r²SCAN run on Ga2Ni2Ca (I4/mmm, No. 139) finished: average volume of calcium atoms by Bader partitioning = 13.5 Å³, average volume of nickel atoms by Bader partitioning = 16.0 Å³, average volume of gallium atoms by Bader partitioning = 18.7 Å³
r²SCAN run on GaRuSc (Imma, No. 74) finished: elastic shear modulus = 61.2 GPa, elastic modulus = 161 GPa, Poisson ratio = 0.32, mass density = 7.29 g/cm³, modulus of hydrostatic compression = 145 GPa, AU = 0.66
r²SCAN run on Ta3RhPt2 (P4/mmm) finished: absorption cross section per unit volume of a small sphere in water from 400 to 700 nm = 13 μm²/μm³, absorption cross section per unit volume of a small sphere in water from 700 to 1350 nm = 4.9 μm²/μm³
r2SCAN+rVV10 run on Rb3Pa2Se5Cl2 (I4/mmm) finished: nearest-neighbour bond length d(Pa–Cl) = 2.73 Å, nearest-neighbour bond length d(Pa–Se) = 2.74 Å, nearest-neighbour bond length d(Rb–Cl) = 3.24 Å, nearest-neighbour bond length d(Rb–Se) = 3.53 Å
r²SCAN run on AuAg2SiS4 (I-42m, No. 121) finished: magnitude of CQ(S) = 13.5 MHz, highest zero-field quadrupole resonance frequency of the S nuclei = 7.59 MHz
r2SCAN+U run on LiNpVO6 (P-1) finished: Np 6d orbital occupancy per atom = 1.6, occupied Np 6d band center relative to the valence band maximum = -3.46 eV, Np 5f orbital occupancy per atom = 3.7, occupied Np 5f band center relative to the valence band maximum = -1.48 eV, V 3d orbital occupancy per atom = 2.9, occupied V 3d band center relative to the valence band maximum = -3.33 eV
r2SCAN+rVV10 run on AmCs2O2Cl4 (C2/m, No. 12) finished: net magnetization = 0.3 μB per atom
r²SCAN run on Al3CrSc3Ge2 (P-62m, No. 189) finished: largest magnetic moment from the spin density integrated over an atomic sphere = 2.77 μB
r2SCAN+rVV10 run on Te3SeO8 (P-1) finished: effective mass of electrons = 1.40 mₑ
r²SCAN run on Ru5Hf4Sc (P4/mmm, No. 123) finished: bare conduction-electron plasma energy Ep = 4.55 eV, smallest eigenvalue of the unscreened plasma frequency tensor = 4.18 eV, lowest plasmon energy = 12.64 eV, solar absorptivity of the opaque material = 48 %, visible light transmittance of a 10 nm film = 24 %, width of the energy range where the principal components of Re ε differ in sign = 0.00 eV
r2SCAN+U shifted to the HSE06 gap run on CrNiTl2F6 (I4/mmm, No. 139) finished: RI at 589 nm (polarization ⊥ c) = 1.98, refractive index n in the crystallographic c direction at λ = 589 nm = 1.84
r2SCAN+rVV10 run on PaHoSe4 (C2/m, No. 12) finished: average volume per atom = 30 Å3/atom
r²SCAN run on MgPb2O5 (Cmcm, No. 63) finished: Pb 6s orbital occupancy per atom = 0.9, occupied Pb 6s band center relative to the valence band maximum = -6.65 eV, Pb 6p orbital occupancy per atom = 0.9, occupied Pb 6p band center relative to the valence band maximum = -2.99 eV, O 2p orbital occupancy per atom = 5.0, occupied O 2p band center relative to the valence band maximum = -1.75 eV
r2SCAN+U shifted to the HSE06 gap run on Li3MnSiO7C (P21/m, No. 11) finished: E_onset (direct absorption, α = 1/μm) = 3.57 eV, calculated absorption edge offset above Eg = 0.04 eV, E_onset (direct absorption, α = 10/μm) = 4.69 eV, direct optical absorption coefficient α at λ = 589 nm = 0.00 per μm, maximum theoretical PV efficiency for a 0.5-micrometer-thick absorber (direct absorption only) = 0.6 %
r²SCAN run on Rh2CaB2 (I4/mmm, No. 139) finished: Rh 4d orbital occupancy per atom = 8.2, rhodium 4d band centre (filled states only, Fermi level at zero) = -3.78 eV, B 2p orbital occupancy per atom = 2.4, boron 2p band centre (filled states only, Fermi level at zero) = -3.89 eV
r²SCAN run on PdCo4Ta (F-43m, No. 216) finished: interband contribution to ε2 at 3 eV = 18, interband contribution to ε2 at 5 eV = 9.5
r2SCAN+rVV10 run on SnHoCsCl6 (P312, No. 149) finished: average volume per atom = 36 Å3/atom
r2SCAN shifted to the HSE06 gap with spin–orbit coupling run on Al(OH)2At·2H2O (C2/c) finished: E_onset (direct absorption, α = 1/μm) = 3.90 eV, calculated absorption edge offset above Eg = 0.06 eV, E_onset (direct absorption, α = 10/μm) = 4.84 eV, direct optical absorption coefficient α at λ = 589 nm = 0.00 per μm, maximum theoretical PV efficiency for a 0.5-micrometer-thick absorber (direct absorption only) = 0.1 %
r2SCAN+rVV10 run on CeRb2Sb2O6 (C2/m, No. 12) finished: principal component of the electric field gradient at the rubidium site = 3.42 ×10²¹ V/m², asymmetry parameter of the electric field gradient at Rb = 0.05, magnitude of CQ(Rb) = 11.0 MHz, highest zero-field quadrupole resonance frequency of the Rb nuclei = 5.52 MHz, principal component of the electric field gradient at the cerium site = 2.81 ×10²¹ V/m², asymmetry parameter of the electric field gradient at Ce = 0.18
r2SCAN shifted to the HSE06 gap run on Rb2B10O14(OH)4·H2O (P-1) finished: n (E ∥ a, λ = 589 nm) = 1.50, refractive index at 589 nm in a direction 4° from the b axis = 1.52, n (λ = 589 nm, E nearly ⊥ ab) = 1.57
r²SCAN run on AuPd3B (Pm-3m, No. 221) finished: absorption cross section per unit volume of a small sphere in water from 400 to 700 nm = 21 μm²/μm³, absorption cross section per unit volume of a small sphere in water from 700 to 1350 nm = 3.9 μm²/μm³
r2SCAN+rVV10 run on Pa3NaCs4Se8 (R-3m, No. 166) finished: net magnetization = 0.0 μB per atom
r²SCAN run on Y3CaS4 (I4/mmm, No. 139) finished: average volume of calcium atoms by Bader partitioning = 12.6 Å³, average volume of yttrium atoms by Bader partitioning = 15.5 Å³, average volume of sulfur atoms by Bader partitioning = 28.0 Å³
r²SCAN run on ZnPd3 (I4/mmm, No. 139) finished: net magnetization = 0.1 μB per atom
r²SCAN run on Pt8NbTa2 (C2/m, No. 12) finished: interband contribution to ε2 at 0.5 eV = 52, interband contribution to ε2 at 0.75 eV = 45, interband contribution to ε2 at 1 eV = 44, interband contribution to ε2 at 1.25 eV = 36, interband contribution to ε2 at 1.5 eV = 30, interband contribution to ε2 at 2 eV = 28
r²SCAN run on YB2C (P42/mbc, No. 135) finished: elastic shear modulus = 148 GPa, elastic modulus = 349 GPa, Poisson ratio = 0.18, mass density = 4.72 g/cm³, modulus of hydrostatic compression = 179 GPa, AU = 0.29
r²SCAN run on FeSr2GeN (P21/m, No. 11) finished: ΔHf = -0.6 eV atom⁻¹
r2SCAN+rVV10 run on TaInOBr2Cl2 (C2, No. 5) finished: mh* (DOS) = 2.6 mₑ, NV (300 K) = 1.1e+20 per cm³, VB1–VB2 splitting = 0.81 eV
GW (G0W0 from r2SCAN) run on BeCu2GeS4 (I-42m, No. 121) finished: quasiparticle weight at the valence band maximum = 0.71, CBM quasiparticle weight Z = 0.75
r²SCAN run on Zn2RhLa8 (C2/m, No. 12) finished: bare conduction-electron plasma energy Ep = 2.29 eV, smallest eigenvalue of the unscreened plasma frequency tensor = 2.03 eV, lowest plasmon energy = 10.60 eV, localized surface plasmon resonance quality factor −ε1/ε2 at 633 nm = 0.43, solar absorptivity of the opaque material = 35 %, visible light transmittance of a 10 nm film = 20 %
r²SCAN run on V3NbC2 (Imma, No. 74) finished: average volume per atom = 12 Å3/atom
r²SCAN run on IrMg2Si2 (P4/mbm, No. 127) finished: width of the energy range where the principal components of Re ε differ in sign = 0.00 eV, mean ε2 over 800–2500 nm (interband only, no Drude term) = 8.5